{"compound": "Mn4GaAl", "space_group": "P-1", "system": "V_Al[0], Al-rich conditions", "method": "r2SCAN", "energy of formation with atoms fixed at their unrelaxed positions [eV]": 1.97, "change in net magnetic moment [μB]": 0.9}
{"compound": "NbAs2", "space_group": "C2/m", "system": "neutral Nb vacancy, Nb-rich", "method": "r2SCAN", "energy of formation with atoms fixed at their unrelaxed positions [eV]": 4.99, "change in net magnetic moment [μB]": 0.0}
{"compound": "barium carbonate", "space_group": "Pmmn", "system": "V_Ba[0], Ba-rich conditions", "method": "r2SCAN", "energy of formation with atoms fixed at their unrelaxed positions [eV]": 10.46, "change in net magnetic moment [μB]": 1.9}
{"compound": "Ca2Ir2B", "space_group": "Immm", "system": "V_Ca[0], Ca-rich conditions", "method": "r2SCAN", "energy of formation with atoms fixed at their unrelaxed positions [eV]": 2.17, "change in net magnetic moment [μB]": 0.0}
{"compound": "LiBaF3", "space_group": "Pm-3m", "system": "neutral Ba vacancy, Ba-rich", "method": "r2SCAN", "energy of formation with atoms fixed at their unrelaxed positions [eV]": 14.85}
{"compound": "yttrium tetraboride", "space_group": "P4/mbm", "system": "V_Y[0], Y-rich conditions", "method": "r2SCAN", "energy of formation with atoms fixed at their unrelaxed positions [eV]": 4.83}
{"compound": "PrZn3P3", "space_group": "P63/mmc", "system": "V_Zn[0], 4f (1/3, 2/3, z) with z = 0.63, Zn-rich chemical potentials", "method": "r2SCAN", "energy of formation with atoms fixed at their unrelaxed positions [eV]": 1.94, "change in the non-4f part of the net moment [μB]": 0.0}
{"compound": "hafnium", "space_group": "P6/mmm", "system": "V_Hf[0], 2d (1/3, 2/3, z) with z = 0.5, Hf-rich chemical potentials", "method": "r2SCAN", "energy of formation with atoms fixed at their unrelaxed positions [eV]": 2.33}
{"compound": "ditungsten carbide", "space_group": "Pbcn", "system": "V_C[0], C-rich conditions", "method": "r2SCAN", "energy of formation with atoms fixed at their unrelaxed positions [eV]": 0.58, "change in net magnetic moment [μB]": 0.0}
{"compound": "L10 FePt", "space_group": "P4/mmm", "system": "neutral Fe vacancy, Fe-rich", "method": "r2SCAN", "energy of formation with atoms fixed at their unrelaxed positions [eV]": 1.72, "change in net magnetic moment [μB]": -1.9}
{"compound": "zincblende zinc sulphide", "space_group": "F-43m", "system": "V_Zn[0], Zn-rich conditions", "method": "r2SCAN", "energy of formation with atoms fixed at their unrelaxed positions [eV]": 4.77}
{"compound": "Y2FeIr4Ge3", "space_group": "P-4m2", "system": "V_Fe[0], Fe-rich conditions", "method": "r2SCAN", "energy of formation with atoms fixed at their unrelaxed positions [eV]": 1.21, "change in net magnetic moment [μB]": 4}
{"compound": "hexagonal antiperovskite Ba3SbN", "space_group": "P63/mmc", "system": "neutral N vacancy, N-rich", "method": "r²SCAN+rVV10", "energy of formation with atoms fixed at their unrelaxed positions [eV]": 3.34}
{"compound": "MgIn3", "space_group": "Pm-3m", "system": "V_Mg[0], Mg-rich conditions", "method": "r2SCAN", "energy of formation with atoms fixed at their unrelaxed positions [eV]": 0.32}
{"compound": "Mo3RhB3", "space_group": "Cmcm", "system": "neutral B vacancy, site 8f at 0 0.41 0.61, B-rich", "method": "r2SCAN", "energy of formation with atoms fixed at their unrelaxed positions [eV]": 1.70, "change in net magnetic moment [μB]": 0.0}
{"compound": "Zr2CoP", "space_group": "P21/m", "system": "neutral Co vacancy, Co-rich", "method": "r2SCAN", "energy of formation with atoms fixed at their unrelaxed positions [eV]": 1.26, "change in net magnetic moment [μB]": 0.1}